Simulation summary

With LC-ωPBE-D3(BJ)/SMD//B3LYP-D4, we obtain for the wet-etch step in which HF and H₃O⁺ in water jointly break the Ge-O bond of the GeO₂ cluster model GeCl₂(OH)-OGeH₃ (explicit solvation by 3 extra waters, 1 molar etchant in preassociated form, associative channel) (remark: this method missed its lab check; in ωB97M-V/SMD it lies below a neighboring minimum, so is no barrier from that side) a ΔG(separated reactants → TS2) at 25 °C (H transfer) of 32.4 kJ mol⁻¹.

With PBE0-D3(BJ)/SMD//B3LYP-D4, we obtain for the aqueous cleavage of the Si-O bond of Si(OSi(OH)3)2(OH)-OSi(OH)3 (a cluster model of SiO2) by HF (extra explicit waters: 3, etchant: 1 M, mechanism: associative) (remark: this method missed its lab check; in ωB97M-V/SMD it lies below a neighboring minimum, so is no barrier from that side) a G_rel of transition state 2 (H transfer and Si–O bond rupture, 25 °C, zero at the isolated reactants) of 51.8 kJ mol⁻¹.

Calculations on the Si etch reaction in which OH⁻(aq) accompanied by N(CH₃)₄⁺(aq) cleaves the Si-Si bond of the model cluster Si(SiH₃)(OH)₂-SiH₃ (explicit solvation by 3 extra waters, 1 molar etchant in preassociated form, associative channel) with LC-ωPBE-D3(BJ)/SMD//B3LYP-D4 (remark: this method missed its lab check; in ωB97M-V/SMD it lies below a neighboring minimum, so is no barrier from that side) yield a free energy of the Si–Si cleavage transition state TS2 at 25 °C relative to the reactants at infinite separation of 13.0 kJ mol⁻¹.

Calculations on the aqueous cleavage of the Ga-P bond of Ga(OH)2(H2O)-PH2 (a cluster model of GaP) by water (no further explicit waters, etchant at 1 mol/L, hydrolysis) with DLPNO-CCSD(T)/CBS//B3LYP-D4 plus ωB97M-V/SMD solvation (remark: this method missed its lab check; in ωB97M-V/SMD it lies below a neighboring minimum, so is no barrier from that side; includes the metal's uptake of water; the metal may hold too few waters) yield a ΔG of TS2 vs. separated reactants (Ga–P cleavage, 25 °C) of 17.2 kJ mol⁻¹.

With LC-ωPBE-D3(BJ)/SMD//B3LYP-D4, we obtain for the NH₃-aided reaction of Si(NH₂)₂F-NHSiH₃ (SiN cluster model) with liquid water to break the Si-N bond (extra explicit waters: 3, etchant: 1 M, mechanism: associative) (remark: this method missed its lab check; in ωB97M-V/SMD it lies below a neighboring minimum, so is no barrier from that side) a ΔG(separated reactants → TS2) at 25 °C (H transfer) of 13.8 kJ mol⁻¹ and a ΔG(separated reactants → H-transfer TS3) at 25 °C of -10.4 kJ mol⁻¹.

Calculations on Si-H bond cleavage in SiH(GeH₃)F-H (SiGe cluster model) by aqueous OH⁻ (extra explicit waters: 3, etchant: 1 M, mechanism: associative) with LC-ωPBE-D3(BJ)/SMD//B3LYP-D4 (remark: this method missed its lab check; no saddle was found, so a constrained structure stands in for it) yield a ΔG of TS2 vs. separated reactants (Si–H cleavage, 25 °C) of 37.5 kJ mol⁻¹.

With PBE0-D3(BJ)/SMD//B3LYP-D4, we obtain for the B(OH)₂-OSi(OH)₃ + HF + H₃O⁺ reaction in water (B-O cleavage, borosilicate glass cluster model) (explicit solvation by 3 extra waters, 1 molar etchant in preassociated form, associative channel) (remark: this method missed its lab check; in ωB97M-V/SMD it lies below a neighboring minimum, so is no barrier from that side) a ΔG(separated reactants → TS2) at 25 °C (H transfer) of 8.4 kJ mol⁻¹.

Calculations on the aqueous cleavage of the Si-O bond of Si(OH)3-OH by HF with H3PO4 (explicit solvation by 3 extra waters, 1 molar etchant in preassociated form, associative channel) with ωB97M-V/C-PCM//B3LYP-D4 (remark: this method missed its lab check; in ωB97M-V/SMD it lies below a neighboring minimum, so is no barrier from that side) yield a ΔG(separated reactants → TS2) at 25 °C (H transfer) of 34.9 kJ mol⁻¹.

Calculations on the aqueous-phase attack of the HF₂⁻ ion that cleaves the Si–N bond of Si(NH₂)₃-NHSi(NH₂)₃ (a cluster representing silicon nitride) (extra explicit waters: 3, etchant: 1 M, mechanism: associative) with PBE0-D3(BJ)/SMD//B3LYP-D4 (remark: this method missed its lab check; in ωB97M-V/SMD it lies below a neighboring minimum, so is no barrier from that side) yield a ΔG(separated reactants → TS2) at 25 °C (H transfer) of 17.8 kJ mol⁻¹.

Calculations on the aqueous cleavage of the Sb-O bond of Sb(OH)2-OSb(OH)2 (a cluster model of the native oxide of a III-V compound of Sb) by H2O2 (keeping its O-O bond) (extra explicit waters: 3, etchant: 1 M, mechanism: associative) with ωB97M-V/C-PCM//B3LYP-D4 (remark: this method missed its lab check; no saddle was found, so a constrained structure stands in for it) yield a ΔG of TS2 vs. separated reactants (Sb–O cleavage, 25 °C) of 41.8 kJ mol⁻¹.

Calculations on the aqueous cleavage of the Si-O bond of Si(NHSiH3)2(OH)-OSiH3 (a cluster model of silicon oxynitride) by water (helped by H3PO4) (3 further explicit waters, etchant at 1 mol/L, associative path) with PBE0-D3(BJ)/SMD//B3LYP-D4 (remark: this method missed its lab check; in ωB97M-V/SMD it lies below a neighboring minimum, so is no barrier from that side) yield a ΔG(separated reactants → TS2) at 25 °C (H transfer) of 30.7 kJ mol⁻¹ and a ΔG(separated reactants → H-transfer TS3) at 25 °C of 49.7 kJ mol⁻¹.

With PBE0-D3(BJ)/SMD//B3LYP-D4, we obtain for the Si–O bond-breaking reaction of water with SiF₃-OSiH₃ (a cluster mimicking SiO₂) promoted by H₂PO₄⁻(aq) (extra explicit waters: 3, etchant: 1 M, mechanism: associative) (remark: this method missed its lab check; in ωB97M-V/SMD it lies below a neighboring minimum, so is no barrier from that side) a Gibbs free energy of TS2 (2 H transfers) relative to the separated reactants at 25 °C of -1.9 kJ mol⁻¹ and a ΔG(separated reactants → H-transfer TS3) at 25 °C of 8.6 kJ mol⁻¹.